r²SCAN gives Ru at the fcc Rh Σ7 (321)[-111] symmetric tilt GB (ground-state solute position, one solute per 0.81 nm² of boundary) a shortest Ru–Rh interatomic distance involving the solute of 2.46 Å, a Bader charge of solute Ru of 0.24 e, a Hirshfeld magnetic moment of the ruthenium solute of 0.00 Bohr magnetons and a volume of the Voronoi polyhedron around the Ru solute of 13.6 Å^3.